Calculated properties

According to DFT-r2SCAN, cubic NiFeMn₆ [Pm3̄] (remark: doubtful: the average over energy may be far from the value at the Fermi level itself, and can even change the other way) has a density of states within about 0.2 eV of the Fermi level of 1.359 states/eV per atom.
At the DFT-PBE level, alpha-Zn3P2 [P42/nmc] (-1% uniaxial strain along [110]) shows a lattice constant a of 8.098 Å, a lattice constant c of 11.47 Å, a density of 4.560 g/cm³, a mean distance to the nearest neighbour of 2.365 Å, a shortest distance from Zn to its first shell of neighbours of 2.337 Å and a longest distance from Zn to its first shell of neighbours of 2.620 Å. Experimentally, unstrained Zn3P2 (P42/nmc) has a density of 4.55 g/cm³ (288 to 298 K). Experimentally, unstrained Zn3P2 (tetragonal, P42/nmc) has a = 8.1, c = 11.45 Å.
At the DFT-PBE level, Pb3ZrTi2O9 [Pmm2] (-0.8% biaxial strain in the (001) plane) shows a volume of 14.5 Å³/atom.
At the DFT-PBE level, monoclinic Au₂AgPt [P2/m] (remark: doubtful: it includes the strain energy of another functional's geometry) shows a formation energy of 0.04 eV/atom.
According to DFT-r2SCAN, monoclinic Al₂Sc₃YN₆ [C2] (+1% isotropic strain within the (001) plane) has a hole mass (harmonic mean over directions) of 0.414 m_e, an energy relative to the unstrained cell of 3.395 meV/atom and a mean in-plane stress, positive in tension of 4.847 GPa.
At the DFT-PBE level, Ta4WTi2C7 [Cm] (-0.8% biaxial strain in the (001) plane) shows a volume of 10.7 Å³/atom.
According to r²SCAN+D3(BJ), monoclinic NbAlAs₂Br₂ [P2/m] has a formation energy of -0.42 eV/atom.
At the DFT-PBEsol level, TiO2 [P42/nmc] (on the lattice of ZrO2) shows a mean distance to the nearest neighbour of 1.951 Å and a mean distance from the Ti site to its 4 nearest neighbours of 1.951 Å.
At the MACE-MPA-0 (machine-learned potential) level, cubic MnW₃ [Pm3̄n] shows a lowest optical phonon at the zone centre (negative if imaginary) of 32.40 cm⁻¹.
At the DFT-PBE level, orthorhombic Nb₃B₄ [Immm] (-3% isotropic strain within the (001) plane) shows a density of states within about 0.2 eV of the Fermi level of 0.289 states/eV per atom, an energy relative to the unstrained cell of 37.74 meV/atom and a mean in-plane stress, positive in tension of -19.63 GPa.
At the SevenNet-0 (machine-learned potential) level, monoclinic Nb₃Ti₂HfN₆ [C2/m] shows a formation energy of -1.39 eV/atom.
According to DFT-PBE, tetragonal ordered Ta₀.₅Nb₀.₅Co₃ [P4/mmm] (+1.8% shear deformation between [110] and [001]) has a density of states within about 0.2 eV of the Fermi level of 1.017 states/eV per atom, an energy relative to the unstrained cell of 2.013 meV/atom and a shear stress of 2.984 GPa.